DFT results

compound, system, method, remark, isotropic principal value of the elastic dipole (positive if it expands the crystal) (charge 0) [eV]
Si-I, "W(i) center, in the energetically most favorable arrangement on its migration route", r2SCAN, this method missed its lab check, 1.4